DFT results

At the r2SCAN meta-GGA level, a Ga atom (bonded to 4 O; 3.34 Å from the defect) at an O vacancy holding two H (charge 0; as two H on metals; the missing O was bonded to 2 In and 1 Zn; nearest metals In at 2.0 Å, In at 2.4 Å, Zn at 3.2 Å, Ga at 3.3 Å and Ga at 3.6 Å) in amorphous InGaZnO4 (remark: not checked against measurements; a learned potential made the glass; with the core hole its sign may differ) shows an initial-state Ga 1s binding energy relative to the average for gallium in the defect-free film of -0.04 eV and an initial-state gallium 1s core-electron binding energy minus that of the same atom without the defect of 0.01 eV.